Calculated properties

GGA-PBEsol gives interstitial F at the (011) twin boundary in MnP-type NiSi (one solute atom per 0.66 nm²) (remark: not checked against measurements) a ground-state-site segregation energy from an interstitial site in bulk NiSi (negative if energetically favourable) of -0.45 eV.
RPBE//r²SCAN+rVV10 gives the reaction Ni(py)* + 2 Cl* → Ni vacancy + NiCl2(py)(g) (py = pyridine) at a top Ni atom (originally bonded to 5 Cl) on NiCl$_{2}$(10$\bar{1}$4) surface (periodic surface cell, 1.44 nm² in area) (remark: not checked against measurements) an energy required for desorption of the etch product of 1.13 eV.